Calculated properties

At the DD-r²SCAN level, N on O's site next to a vacancy of O in monoclinic HfO2 in P21/c (on the O site with 4 Hf neighbours at a mean 2.20 Å and the O site with 3 Hf neighbours at a mean 2.08 Å, net spin 1 μB at charge 0 and 0 μB at charge -1, in a metastable form at charge -1) (remark: the host also self-traps holes; such values missed their lab check) shows a vertical emission energy if radiative (hole capture at charge -1) of 3.98 eV and a vertical photoionization energy (hole release from charge 0) of 6.01 eV.
According to r2SCAN meta-GGA, a pair made of Al substituting for Si and a N vacancy in β-Si3N4 (on the N site with 3 Si neighbours at a mean 1.73 Å, net spin 0 μB at charge 0 and 1 μB at charge -1) (remark: such energies were too low in their lab check) has a vertical emission energy if radiative (electron capture at charge 0) of 0.98 eV, a vertical photoionization energy (electron release from charge -1) of 3.07 eV, a vertical emission energy if radiative (hole capture at charge -1) of 1.92 eV and a vertical photoionization energy (hole release from charge 0) of 4.01 eV.
According to DD-r²SCAN, a pair made of Ca substituting for Ga and a Ga vacancy in beta-Ga2O3 in C2/m (on the Ga site with 4 O neighbours at a mean 1.84 Å and the Ga site with 6 O neighbours at a mean 2.00 Å, net spin 0 μB at charge -2 and 1 μB at charge -3, in a metastable form at charge -2) (remark: one charge is never the lowest (negative U); may be a broken-symmetry spin state; the pair isn't bound at some charges; an unsure charge correction; such values missed their lab check) has a vertical emission energy if radiative (electron capture at charge -2) of 1.61 eV and a vertical photoionization energy (electron release from charge -3) of 4.42 eV.
At the HISS level, C on Al's site next to a vacancy of O in α-Al2O3 in R-3c (net spin 0 μB at charge +1 and 1 μB at charge 0, in a metastable form at charge +1) (remark: it has rearranged away from the named sites; one charge is never the lowest (negative U); such values missed their lab check) shows a vertical emission energy if radiative (electron capture at charge +1) of 3.00 eV, a vertical photoionization energy (electron release from charge 0) of 6.78 eV, a vertical emission energy if radiative (hole capture at charge 0) of 2.67 eV and a vertical photoionization energy (hole release from charge +1) of 6.45 eV.
According to HISS, an O vacancy in rutile (TiO2) (net spin 1 μB at charge +1 and 2 μB at charge 0) (remark: depends on the cell's size; the host also self-traps holes; such values missed their lab check) has a vertical emission energy if radiative (hole capture at charge 0) of 2.32 eV.
At the r2SCAN meta-GGA level, Tc substituting for Mg in MgO in Fm-3m (net spin 3 μB at charge +2 and 2 μB at charge +1) (remark: such energies were too low in their lab check) shows a vertical emission energy if radiative (electron capture at charge +2) of 2.22 eV, a vertical photoionization energy (electron release from charge +1) of 4.48 eV, a vertical emission energy if radiative (hole capture at charge +1) of 1.21 eV and a vertical photoionization energy (hole release from charge +2) of 3.47 eV.
At the HSE06 hybrid DFT level, Mg on Si's site next to interstitial F in 4H-SiC in P63mc (on the hexagonal site of Si, net spin 1 μB at charge -2 and 0 μB at charge -3) (remark: one charge is never the lowest (negative U); the pair isn't bound at some charges; such energies were too low in their lab check) shows a vertical emission energy if radiative (electron capture at charge -2) of 0.29 eV, a vertical photoionization energy (electron release from charge -3) of 1.61 eV, a vertical emission energy if radiative (hole capture at charge -3) of 1.53 eV and a vertical photoionization energy (hole release from charge -2) of 2.85 eV.
At the HISS level, Y substituting for Ge in hexagonal GeO2 (net spin 1 μB at charge 0 and 0 μB at charge -1) (remark: the same atoms are lower as another defect; such values missed their lab check) shows a vertical emission energy if radiative (electron capture at charge 0) of 2.25 eV, a vertical photoionization energy (electron release from charge -1) of 5.91 eV, a vertical emission energy if radiative (hole capture at charge -1) of 1.00 eV and a vertical photoionization energy (hole release from charge 0) of 4.67 eV.
At the r2SCAN meta-GGA level, a pair made of N substituting for O and a F interstitial defect in alpha-quartz SiO2 (net spin 1 μB at charge -1 and 0 μB at charge -2) (remark: it has rearranged away from the named sites; the pair isn't bound at some charges; such energies were too low in their lab check) shows a vertical emission energy if radiative (electron capture at charge -1) of 0.29 eV, a vertical photoionization energy (electron release from charge -2) of 4.24 eV, a vertical emission energy if radiative (hole capture at charge -2) of 2.37 eV and a vertical photoionization energy (hole release from charge -1) of 6.32 eV.
According to HSE06 hybrid DFT, As substituting for O in monoclinic ZrO2 (on the O site with 3 Zr neighbours at a mean 2.09 Å, net spin 0 μB at charge +7 and 1 μB at charge +6) (remark: it has rearranged away from the named sites; one charge is never the lowest (negative U); an unsure charge correction; the host also self-traps holes; such energies were too low in their lab check) has a vertical emission energy if radiative (hole capture at charge +6) of 0.18 eV and a vertical photoionization energy (hole release from charge +7) of 4.44 eV.
At the HISS level, vanadium substituting for Y in cubic Y2O3 (on the Y site with 6 O neighbours at a mean 2.28 Å, net spin 2 μB at charge 0 and 3 μB at charge -1) (remark: such values missed their lab check) shows a vertical emission energy if radiative (electron capture at charge 0) of 0.50 eV and a vertical photoionization energy (electron release from charge -1) of 3.31 eV.
At the DD-r²SCAN level, a pair made of a substitutional C atom and a substitutional N atom in diamond-cubic Ge (net spin 1 μB at charge 0 and 0 μB at charge -1) (remark: such values missed their lab check) shows a vertical emission energy if radiative (electron capture at charge 0) of 0.25 eV, a vertical photoionization energy (electron release from charge -1) of 0.48 eV, a vertical emission energy if radiative (hole capture at charge -1) of 0.22 eV and a vertical photoionization energy (hole release from charge 0) of 0.45 eV.
According to HISS, Al on N's site in wurtzite AlN in P63mc (net spin 1 μB at charge +3 and 0 μB at charge +2, in a metastable form at charge +2) (remark: one charge is never the lowest (negative U); such values missed their lab check) has a vertical emission energy if radiative (electron capture at charge +3) of 2.68 eV, a vertical photoionization energy (electron release from charge +2) of 4.49 eV, a vertical emission energy if radiative (hole capture at charge +2) of 2.13 eV and a vertical photoionization energy (hole release from charge +3) of 3.94 eV.
At the HSE06 hybrid DFT level, a pair made of a substitutional N atom and a H interstitial defect in cubic diamond (C) (net spin 1 μB at charge +1 and 0 μB at charge 0) (remark: such energies were too low in their lab check) shows a vertical emission energy if radiative (electron capture at charge +1) of 3.79 eV, a vertical photoionization energy (electron release from charge 0) of 4.97 eV, a vertical emission energy if radiative (hole capture at charge 0) of 0.33 eV and a vertical photoionization energy (hole release from charge +1) of 1.51 eV.
According to HSE06 hybrid DFT, Fe substituting for Hf in HfZrO4 in Pc (net spin 5 μB at charge -1 and 4 μB at charge -2) (remark: the host also self-traps holes; such energies were too low in their lab check) has a vertical emission energy if radiative (hole capture at charge -2) of 2.39 eV and a vertical photoionization energy (hole release from charge -1) of 4.35 eV.
At the DD-r²SCAN level, Cr on La's site in hexagonal La2O3 in P-3m1 (net spin 0 μB at charge +3 and 1 μB at charge +2) (remark: such values missed their lab check) shows a vertical emission energy if radiative (electron capture at charge +3) of 3.67 eV.